crystal  symmetry  case  theory  calculated E_gap [eV]  experiment
Ag₃Cu  -  (0001)-oriented film, t ≈ 9 Å, outermost Ag atoms replaced with Au  HSE06 hybrid DFT  0.00  -
Sr4SeTe3  Cmmm  -  r2SCAN meta-GGA  2.15  -
monoclinic Ti₂NbPd₈(0 0 1) surface  C2/m, monoclinic  12.0 Å thick film  r2SCAN meta-GGA  0.00  -
Ni5AlSeS  Cmcm  -  r2SCAN+rVV10  0.00  -
rhombohedral PdAu₈Zn₆(0001) surface  R3̄, rhombohedral  10.6 Å thick film  HSE06 hybrid DFT  0.00  -
ScCuSe2  P3m1  (11-20) surface, 7.8 Å film  r2SCAN+SOC  1.53  -
monoclinic Zr₂TiN₂(0 1 0) surface  C2/m, monoclinic  6.9 Å thick film  r2SCAN+SOC  0.00  -
tetragonal Ir₃Pt  I4/mmm, tetragonal  -  r2SCAN meta-GGA  0.00  -
tetragonal ScAsS₄  I4̄, tetragonal  -  GW (G0W0 from PBEsol)  2.67  -
Ag3Sn  P63/mmc  -  DFT (PBEsol)  0.00  Ag3Sn (Pmmn): band gap 0 eV (a metal, no gap)
monoclinic SrAlP₂O₈  C2/m, monoclinic  -  r2SCAN meta-GGA  0.00  -
cubic La₂NiGa₆(1 1 1) surface  Fm3̄m, cubic  15.3 Å thick film  HSE06 hybrid DFT  0.00  -